Task: estimate the r2SCAN, from the optical spectrum result for monoclinic BaTl4 (space group C2/m).
Answer: conduction-electron plasma energy 3.31 eV

Q: What does r2SCAN, from the optical spectrum give for hexagonal CaPt2B (space group P6222)?
A: The conduction-electron plasma energy is 3.29 eV.

Task: estimate the r2SCAN+rVV10, from the optical spectrum result for rhombohedral KCu4As2 (space group R-3m) (wavelength: 633, thickness: 10).
Answer: conduction-electron plasma energy 4.04 eV

Task: estimate the r2SCAN, from the optical spectrum result for hexagonal SrLuPd (space group P-62m).
Answer: conduction-electron plasma energy 2.32 eV

Q: What does PBEsol, from the optical spectrum give for Sr2PtSiC6 (space group P-6m2) (wavelength: 800, thickness: 10)?
A: The conduction-electron plasma energy is 4.12 eV.

Task: estimate the r2SCAN, from the optical spectrum result for Nb3B2 (space group P4/mbm).
Answer: conduction-electron plasma energy 4.69 eV

Task: estimate the r2SCAN+rVV10, from the optical spectrum result for tetragonal KTlGe (space group P42/mmc).
Answer: conduction-electron plasma energy 6.41 eV

Task: estimate the r2SCAN+rVV10, from the optical spectrum result for tetragonal BaMgBiAs (space group I4/mmm).
Answer: conduction-electron plasma energy 3.54 eV